DFT results

Task: estimate the PBE+D3(BJ) result for TiHf2Se4Te2 in P3m1 (remark: doubtful).
Answer: D(E) averaged from about 0.2 eV below to about 0.2 eV above E_F 0.247 states/eV per atom

Task: estimate the SCAN result for SnGe9 in R3m (remark: doubtful).
Answer: D(E) averaged from about 0.2 eV below to about 0.2 eV above E_F 0.035 states/eV per atom

Task: estimate the r²SCAN+D3(BJ) result for GaIn2SeS3 in P3m1 ([11-20] axis strained by +4.5%, remaining dimensions unchanged).
Answer: D(E) averaged from about 0.2 eV below to about 0.2 eV above E_F 0.408 states/eV per atom, E_strained − E_unstrained 8.233 meV per atom and uniaxial stress (tension positive) 2.390 GPa

Q: What does TPSS give for Pb5C4Ge in R3m (at p = 6 GPa)?
A: The D(E) averaged from about 0.2 eV below to about 0.2 eV above E_F is 0.192 states/eV per atom.

Q: What does LAK give for PbCr3 in Pm-3n (remark: doubtful)?
A: The D(E) averaged from about 0.2 eV below to about 0.2 eV above E_F is 1.052 states/eV per atom.

Q: What does MS2 give for Nb3Ta2C5 in Immm?
A: The D(E) averaged from about 0.2 eV below to about 0.2 eV above E_F is 0.333 states/eV per atom.

Task: estimate the PBE+D2 result for SiGe in P63/mmc (remark: doubtful).
Answer: D(E) averaged from about 0.2 eV below to about 0.2 eV above E_F 0.354 states/eV per atom

Task: estimate the DFT (LDA) result for AuYAs2 in P4/nmm.
Answer: D(E) averaged from about 0.2 eV below to about 0.2 eV above E_F 0.328 states/eV per atom

Task: estimate the DFT (LDA) result for Ga2NP in P-6m2 (using the Al2NP cell parameters) (remark: doubtful).
Answer: D(E) averaged from about 0.2 eV below to about 0.2 eV above E_F 0.061 states/eV per atom

Task: estimate the DFT-PBEsol result for NbMoHfN3 in Imm2 (at p = 16 GPa).
Answer: D(E) averaged from about 0.2 eV below to about 0.2 eV above E_F 0.383 states/eV per atom

Task: estimate the DFT-PBEsol result for Zn2AuRe in P4/mmm.
Answer: D(E) averaged from about 0.2 eV below to about 0.2 eV above E_F 0.572 states/eV per atom and mean carrier speed at the Fermi energy 4.472 10⁵ m/s

Task: estimate the rev-vdW-DF2 result for Cu3GeO4 in Cm (on the lattice of Sn3GeO4).
Answer: D(E) averaged from about 0.2 eV below to about 0.2 eV above E_F 0.768 states/eV per atom

Task: estimate the DFT-PBEsol result for WGeSi in I4mm ((001) biaxial strain, ε = -3%).
Answer: D(E) averaged from about 0.2 eV below to about 0.2 eV above E_F 0.206 states/eV per atom, mean carrier speed at the Fermi energy 5.129 10⁵ m/s, E_strained − E_unstrained 42.20 meV per atom and direction-averaged in-plane stress σ_ip (positive for tension) -16.10 GPa

Q: What does GFN1-xTB (tight binding) give for Ge7Si in R3 (under +1.5% shear between [0001] and [1-100])?
A: The D(E) averaged from about 0.2 eV below to about 0.2 eV above E_F is 0.143 states/eV per atom, the E_strained − E_unstrained is 0.615 meV per atom and the shear stress τ is 0.595 GPa.

Q: What does RPBE give for Al2PtCo in P4/mmm?
A: The D(E) averaged from about 0.2 eV below to about 0.2 eV above E_F is 0.320 states/eV per atom, the mean carrier speed at the Fermi energy is 6.908 10⁵ m/s, the near-E_F spin polarization is 25.39 % and the maximum site-projected spin moment is 0.777 Bohr magnetons.

Q: What does LAK give for B2 IrAl (remark: doubtful)?
A: The D(E) averaged from about 0.2 eV below to about 0.2 eV above E_F is 0.223 states/eV per atom.

Q: What does PBE+D3(BJ) give for SbInSeTe2 in R3m (using the SbGaSeTe2 cell parameters)?
A: The D(E) averaged from about 0.2 eV below to about 0.2 eV above E_F is 0.136 states/eV per atom.

Task: estimate the DFT-r2SCAN result for NbV2CN2 in Pm.
Answer: D(E) averaged from about 0.2 eV below to about 0.2 eV above E_F 0.223 states/eV per atom

Q: What does DFT-PBE give for Ga2AgTi in Fm-3m?
A: The D(E) averaged from about 0.2 eV below to about 0.2 eV above E_F is 0.843 states/eV per atom, the mean carrier speed at the Fermi energy is 2.966 10⁵ m/s, the near-E_F spin polarization is 47.13 %, the isotropic shear modulus μ (Hill approximation) is 14.57 GPa, the Young's modulus (Voigt–Reuss–Hill average) is 41.48 GPa and the elastic modulus C11 is 101.9 GPa.

Task: estimate the DFT-r2SCAN result for HfZr2N3 in I4/mmm.
Answer: D(E) averaged from about 0.2 eV below to about 0.2 eV above E_F 0.304 states/eV per atom

Q: What does AM05 give for KSrNbSbO6 in F-43m?
A: The D(E) averaged from about 0.2 eV below to about 0.2 eV above E_F is 0.161 states/eV per atom.

Q: What does DFT-r2SCAN give for dhcp palladium in P63/mmc ((0001) biaxial strain, ε = +1%)?
A: The D(E) averaged from about 0.2 eV below to about 0.2 eV above E_F is 2.196 states/eV per atom and the mean carrier speed at the Fermi energy is 2.213 10⁵ m/s.

Q: What does RPBE give for BiPtRhNa in F-43m?
A: The D(E) averaged from about 0.2 eV below to about 0.2 eV above E_F is 0.873 states/eV per atom and the mean carrier speed at the Fermi energy is 2.720 10⁵ m/s.

Q: What does DFT-PBEsol give for NiAl (nickel monoaluminide) in R-3m ([1-100] axis strained by +1.6%, remaining dimensions unchanged)?
A: The D(E) averaged from about 0.2 eV below to about 0.2 eV above E_F is 0.394 states/eV per atom, the mean carrier speed at the Fermi energy is 6.437 10⁵ m/s, the E_strained − E_unstrained is 2.089 meV per atom and the uniaxial stress (tension positive) is 3.606 GPa.

Task: estimate the DFT-PBEsol result for Sn2NiAg5 in Pmm2.
Answer: D(E) averaged from about 0.2 eV below to about 0.2 eV above E_F 0.344 states/eV per atom, isotropic shear modulus μ (Hill approximation) 31.05 GPa, Young's modulus (Voigt–Reuss–Hill average) 85.13 GPa, Poisson's ratio from the Hill-averaged bulk and shear moduli 0.371, longitudinal wave speed c_L in a polycrystal 3.871 km s⁻¹ and polycrystalline transverse sound velocity 1.753 km s⁻¹

Task: estimate the DFT-PBEsol result for delta-tungsten mononitride (uniaxial strain ∥ [11-20]: +0.75%).
Answer: D(E) averaged from about 0.2 eV below to about 0.2 eV above E_F 0.489 states/eV per atom, mean carrier speed at the Fermi energy 7.285 10⁵ m/s, E_strained − E_unstrained 0.916 meV per atom and uniaxial stress (tension positive) 4.087 GPa

Q: What does DFT (LDA) give for Ga3PAsSb in P3m1 (remark: doubtful)?
A: The D(E) averaged from about 0.2 eV below to about 0.2 eV above E_F is 0.026 states/eV per atom.

Q: What does DFT-r2SCAN give for MoNbCSi in R3m?
A: The D(E) averaged from about 0.2 eV below to about 0.2 eV above E_F is 0.820 states/eV per atom and the mean carrier speed at the Fermi energy is 3.650 10⁵ m/s.

Task: estimate the PW91 result for Ni2GeSi in Pmn21 (uniaxial strain ∥ [010]: +2%).
Answer: D(E) averaged from about 0.2 eV below to about 0.2 eV above E_F 0.302 states/eV per atom

Task: estimate the DFT-PBE result for Si2CGe in P-4m2 (uniaxial strain ∥ [100]: -1%).
Answer: D(E) averaged from about 0.2 eV below to about 0.2 eV above E_F 0.186 states/eV per atom and uniaxial stress (tension positive) 0.777 GPa

Task: estimate the DFT-r2SCAN result for PdNiGeSi in Pmn21 (-1% biaxial strain in the (100) plane).
Answer: D(E) averaged from about 0.2 eV below to about 0.2 eV above E_F 0.303 states/eV per atom, E_strained − E_unstrained 0.330 meV per atom and direction-averaged in-plane stress σ_ip (positive for tension) -0.170 GPa

Q: What does DFT-PBEsol give for NiPdSi2 in P21 (uniaxial strain ∥ [001]: -2.25%)?
A: The D(E) averaged from about 0.2 eV below to about 0.2 eV above E_F is 0.319 states/eV per atom and the E_strained − E_unstrained is 1.509 meV per atom.